Calculations on orthorhombic MoSi3 (#57) with DFT (r2SCAN) yield a magnetic moment of 0.00 μB/atom.
With DFT (r2SCAN), we obtain for tetragonal CrThN2 (#123) a magnetic moment of 0.00 μB/atom.
Calculations on Ba6Si (P21/m) with DFT (r2SCAN) (remark: the magnetic order is undecided) yield a magnetic moment of 0.06 μB/atom.
With r2SCAN+U, we obtain for trirutile Cr2WO6 a magnetic moment of 0.00 μB/atom.
With hybrid DFT (HSE06), we obtain for orthorhombic tantalum oxide nitride (TaON) (#29) a magnetic moment of 0.00 μB/atom.
With r2SCAN+rVV10, we obtain for monoclinic Ta2SnAs3 (#8) a magnetic moment of 0.00 μB/atom.
Calculations on cubic Ta9Os15Al8 (#216) with DFT (r2SCAN) yield a magnetic moment of 0.00 μB/atom.
Calculations on trigonal Y2HfH7 (#164) with DFT (r2SCAN) yield a magnetic moment of 0.00 μB/atom.
Calculations on orthorhombic Li5NbO4 (#62) with DFT (r2SCAN) yield a magnetic moment of 0.00 μB/atom.
Calculations on monoclinic BaNi2SiO6 (#8) with r2SCAN+U (remark: the magnetic order is undecided) yield a magnetic moment of 0.10 μB/atom.
With r2SCAN+rVV10, we obtain for rhombohedral copper(II) stannate (CuSnO3) (#167) a magnetic moment of 0.00 μB/atom.
With DFT (r2SCAN), we obtain for rhombohedral MgV2S3 (#167) a magnetic moment of 0.00 μB/atom.
Calculations on monoclinic MnWO4(SeO3) (#14) with r2SCAN+U+rVV10 (remark: the magnetic order is undecided) yield a magnetic moment of 0.30 μB/atom.
Calculations on orthorhombic ThZr3Pt4 (#25) with DFT (r2SCAN) yield a magnetic moment of 0.00 μB/atom.
With DFT (r2SCAN), we obtain for rhombohedral Li11Ni13O32 (#155) a magnetic moment of 0.02 μB/atom.
Calculations on Mg2CoSe3 (Cmc21) with r2SCAN+U yield a magnetic moment of 0.00 μB/atom.